Calculated properties

We ran ωB97M-V/SMD//B3LYP-D4 on the intermediate along the hydrolytic pathway breaking the Ga-P bond of Ga(OH)2(H2O)-PH2 (cluster model for GaP) by water in aqueous medium (6 further explicit waters, in pure water, hydrolysis; at this point: with the bond whole and no new group other than water on the metal) and found that its Wiberg index of the scissile Ga–P bond to the leaving group is 0.40 and its IAO charge q(P) of the leaving atom is 0.21 e.